Ir [#225], cleavage along a (111) plane doped with Fe at Ir sites, 1 Fe per 4 primitive in-plane unit cells (planar density 3.91 × 10¹⁴ cm⁻²), electrically neutral cell, fracture plane between layers initially 2.22 Å apart | PBEsol on rescaled r2SCAN geometries (remark: not checked against measurements) | ideal work of separation to form two relaxed surfaces: 5.39 J/m²
Cu [#225], cleavage along a (111) plane doped with Ag at Cu sites, 1 Ag per 9 primitive in-plane unit cells (planar density 2.01 × 10¹⁴ cm⁻²), electrically neutral cell, fracture plane between layers initially 2.06 Å apart | r2SCAN+rVV10 on r2SCAN geometries (remark: not checked against measurements) | ideal work of separation to form two relaxed surfaces: 3.54 J/m²